Simulation summary

Heusler ScCo2Sn (at a pressure of 10 GPa) was studied in HSE06, where its computed E_gap equals 0.00 eV.